PBE+D3(BJ) gives ordered WSe1.75Te0.25 (space group P3m1, No. 156) (-4.5% biaxial strain parallel to (0001), zero out-of-plane strain) an electron effective mass m* of 0.34 mₑ.

In the lab, unstrained SiC (3C, F-43m) shows an electron mass of 0.32 m_e (conductivity). PBE+D4 predicts that zinc-blende SiC (+2.4% [001]/[110] shear strain) (remark: doubtful) has an electron effective mass m* of 0.29 mₑ.

DFT (PBEsol) gives a 2D form of ordered Hf0.5Zr0.5S2 (biaxial strain ε∥ = +2%) (remark: doubtful) an electron effective mass m* of 0.52 mₑ.

optB88-vdW gives GeSi9 (space group I-4m2) (+1.6% uniaxial strain along [100]) an electron effective mass m* of 0.28 mₑ.

DFT (PBEsol) gives ordered Mg0.5Cd0.5S (space group R3m, No. 160) ((0001) in-plane biaxial strain of +2%) an electron effective mass m* of 0.18 mₑ.

DFT (PBE) gives PbCl2 (space group P42/mnm) an electron effective mass m* of 0.63 mₑ.

DFT (PBEsol) predicts that Ba3 Hf1 O9 Sn2 (space group P4/mmm, No. 123) has an electron effective mass m* of 0.23 mₑ.

DFT (PBEsol) gives Ge1 O7 Si1 Y2 (space group Cm, No. 8) (-1% [001] uniaxial strain) an electron effective mass m* of 0.47 mₑ.

DFT (PBEsol) gives Cd2 S3 Se1 Zn2 (space group R3m, No. 160) (+1.5% [0001] uniaxial strain) an electron effective mass m* of 0.10 mₑ.

GFN1-xTB (tight binding) predicts that Mo1 S2 Se2 W1 (space group P3m1, No. 156) (pressure: 0.5 GPa) has an electron effective mass m* of 1.22 mₑ.

DFT (PBEsol) predicts that Cl6 Cs1 Ge2 K1 (space group P4/mmm, No. 123) (remark: doubtful: the result may have an error that comes from the set-up or the analysis) has an electron effective mass m* of 0.12 mₑ.

In the lab, Si3N4 (amorphous) shows an electron mass of 0.5 m_e (film, approximate value). PBE+D3 predicts that β-Si3N4 (space group P63/m) has an electron effective mass m* of 0.50 mₑ.